Calculations on ScTiO (P4/nmm) with r²SCAN yield an incompressibility of 148 GPa. Calculations on SmZrSn (P4/nmm) with r²SCAN yield an incompressibility of 74 GPa. Calculations on Mg3Ag3Zn8 (Pm-3m) (non-spin-polarized) with r²SCAN yield an incompressibility of 58 GPa. With r²SCAN, we obtain for SrAu2O4 (I41/a) an incompressibility of 109 GPa. Calculations on MnNi2 (Cmmm) with r²SCAN yield an incompressibility of 176 GPa. With r²SCAN, we obtain for Fe5Ga (Cmmm) an incompressibility of 152 GPa. With r2SCAN+rVV10, we obtain for Tl3AgTe2 (P2_1/c) an incompressibility of 30 GPa. With r²SCAN, we obtain for La2CuAu2 (Immm) an incompressibility of 76 GPa. With r²SCAN, we obtain for MAB phase Mn2AlB2 an incompressibility of 137 GPa. Calculations on scheelite-type PrVO4 with r²SCAN yield an incompressibility of 143 GPa. Calculations on Pt2S3 (R-3m) with r2SCAN+D4 yield an incompressibility of 56 GPa. With r2SCAN+D4, we obtain for Cd4O3(OH)2 (P-3m1) an incompressibility of 93 GPa.